{"formula": "calcium metavanadate (CaV₂O₆)", "sg": "No. 123", "expt.": "CaV2O6 (C2/m): formation enthalpy -2335.5 kJ/mol (298 K)", "xc": "r2SCAN meta-GGA", "heat of formation [eV atom⁻¹]": -2.68}
{"formula": "Si₃NbC₂N₂", "sg": "No. 160", "xc": "RPA@r2SCAN", "heat of formation [eV atom⁻¹]": -0.08}
{"formula": "Sr₂Al₂O₅", "sg": "No. 123", "xc": "RPA@r2SCAN", "heat of formation [eV atom⁻¹]": -3.25}
{"formula": "Ta₃Pb₃C₄Ge₂", "sg": "No. 25", "xc": "optPBE-vdW", "remark": "doubtful: it includes the strain energy of another functional's geometry", "heat of formation [eV atom⁻¹]": 0.89}
{"formula": "GeSnS₂Te₂", "sg": "No. 164", "xc": "r2SCAN+rVV10", "heat of formation [eV atom⁻¹]": -0.08}
{"formula": "Co₁₀CuPd", "sg": "No. 187", "xc": "r2SCAN meta-GGA", "remark": "doubtful: it includes the strain energy of another functional's geometry", "heat of formation [eV atom⁻¹]": 0.06}
{"formula": "Sr₃Al₃Si₂SbO₁₄", "sg": "No. 150", "xc": "optB88-vdW", "remark": "doubtful: it includes the strain energy of another functional's geometry", "heat of formation [eV atom⁻¹]": -3.12}
{"formula": "Zr2MoSiC4", "sg": "P3m1", "xc": "r2SCAN meta-GGA", "heat of formation [eV atom⁻¹]": -0.03}
{"formula": "SrLaPSe", "sg": "No. 160", "xc": "DFT (PBEsol)", "heat of formation [eV atom⁻¹]": -1.76}
{"formula": "Co₃IrNi₂", "sg": "No. 10", "xc": "r2SCAN meta-GGA", "heat of formation [eV atom⁻¹]": 0.02}
{"formula": "Y2ScInN4", "sg": "C2", "xc": "vdW-DF3-opt1", "remark": "doubtful: it includes the strain energy of another functional's geometry", "heat of formation [eV atom⁻¹]": -1.49}
{"formula": "In₂Al₄AsPSb₄", "sg": "No. 8", "xc": "DFT (PBEsol)", "heat of formation [eV atom⁻¹]": -0.12}